Cd1 F3 Na1 (#161), at the lattice parameters of NaHgF3
functional: PET-MAD-S 1.6 (machine-learned potential)
G_H: 21.38 GPa
E_Hill: 55.59 GPa
elastic tensor component C11: 79.43 GPa
elastic tensor component C12: 36.63 GPa
elastic tensor component C13: 33.16 GPa
elastic tensor component C33: 58.26 GPa